DFT results

Q: What does HSE06 give for BiGaO₄ (bismuth gallium oxide) (space group Cmmm, orthorhombic)?
A: The E_f is -1.17 eV atom⁻¹.

Task: estimate the r²SCAN result for the (20-1) surface of Mn3Pd7 (space group C2/m).
Answer: E_surf 1.78 J/m²